DFT (r2SCAN) gives a Zn atom (bonded to 4 O; 3.22 Å from the defect) at an O vacancy (charge 0; the missing O was bonded to 3 Ga; nearest metals Ga at 1.5 Å, Ga at 1.9 Å, Ga at 2.1 Å, Zn at 3.2 Å and Zn at 3.6 Å) in amorphous GaZnO_x (Ga/Zn = 1/1) (remark: such values missed their lab check; a learned potential made the glass; includes a lasting rearrangement of the glass; the sign means little, as η is near 1) a ⁶⁷Zn quadrupolar coupling constant C_Q of 25.9 MHz and an asymmetry parameter η of the electric field gradient tensor of 0.97.
HSE06 on r2SCAN geometries predicts that a Zn atom (bonded to 5 O; to 4 O without the defect; 2.70 Å from the defect) at an O vacancy (charge +2; the missing O was bonded to 2 In and 2 Zn; nearest metals Zn at 2.2 Å, Zn at 2.7 Å, In at 2.8 Å, In at 3.0 Å and Zn at 3.1 Å) in amorphous In-Zn oxide (In:Zn = 1:2) (remark: such values missed their lab check; a learned potential made the glass; the sign means little, as η is near 1) has a ⁶⁷Zn quadrupolar coupling constant C_Q of -22.9 MHz.